a fit to the RPA's screening (on r2SCAN's bands) gives SrIn2P2 (P63/mmc) a screening wave vector of 1.20 Å⁻¹.